compound & space group & case & functional & electron affinity [eV] \\
\hline
La₂TeS₂(10-10) & P-3m1 & outermost layer half a layer of Te, subsurface LaS, from the bulk band edges & r2SCAN+rVV10 & 3.50 \\
Sr₂V₃O₈(110) & C2/m & outermost layer O, subsurface O and SrV, from the bulk band edges & r2SCAN+U & 3.28 \\
BaAu₂SiTe₄(011) & I222 & outermost layer half a layer of Ba, subsurface Te, from the bulk band edges & r2SCAN+rVV10 & 3.31 \\
monoclinic Ba₂BiSbO₆(31-1) & - & outermost layer O, subsurface O and O, from the bulk band edges & HSE06 hybrid DFT & 2.68 \\